{"compound": "CoNiCu3", "space_group": "#8", "system": "[001]–[010] shear strain: +5.4%", "method": "PBEsol", "magnetic moment [μB/atom]": 0.42}
{"compound": "KRbSn2O3", "space_group": "#166", "method": "PBEsol", "electron effective mass [m_e]": 0.26}
{"compound": "MnFeCo3Ni3", "space_group": "#65", "method": "MEAM (force field)", "transverse speed of sound in a polycrystal [km/s]": 3.091, "elastic Debye temperature [K]": 459.9}
{"compound": "V5Se2", "space_group": "I4/mmm", "system": "on the lattice of Nb5Se2", "method": "r²SCAN+D3(BJ)", "calculated band gap [eV]": 0.00}
{"compound": "CuAg2In2", "space_group": "P-3m1", "method": "r2SCAN", "density of states within about 0.2 eV of the Fermi level [states/eV per atom]": 0.232}
{"compound": "γ-tellurium dioxide", "system": "[010]–[100] shear strain: +6.75%", "method": "LDA", "electron effective mass [m_e]": 0.70}
{"compound": "Nb2MoReSe8", "space_group": "#156", "system": "biaxial ε∥ = -2%, (0001) plane", "method": "rev-vdW-DF2", "density of states within about 0.4 eV of the Fermi level [states/eV per atom]": 0.558}
{"compound": "Ta3Nb2Rh", "space_group": "#123", "system": "+1.5% biaxial strain in (001), no Poisson relaxation", "method": "r2SCAN", "mean distance to the nearest neighbour [Å]": 2.841, "shortest distance from Nb to its first shell of neighbours [Å]": 2.857, "longest distance from Nb to its first shell of neighbours [Å]": 3.317}